According to RPBE//rev-vdW-DF2, the reaction Mo(N(CH3)2)4* → Mo(CH3NCH2)(N(CH3)2)3* + H* on Mo(110) precovered with 9.1 NH per nm² (supercell area of 1.75 nm²) (remark: the layer rearranges into a higher form than its reference, and a lower one may exist) has a TS energy vs. gas-phase reactant of 3.49 eV and a TS energy shift, covered minus clean surface, gas-referenced of 3.75 eV.
At the optB88-vdW//rev-vdW-DF2 level, the reaction Ru(PhEt)(chd)* → Ru(cyclo[CH2CHCHCHCHCH])(PhEt)* + H* on Ru(0001) precovered with 7.5 O per nm² (1.59 nm² cell, PhEt: ethylbenzene, chd: 1,3-cyclohexadiene) (remark: the same calculation in rev-vdW-DF2 missed its lab check on clean surfaces' barriers; any barrier to entering the layer is left out) shows a TS energy vs. gas-phase reactant of -1.27 eV.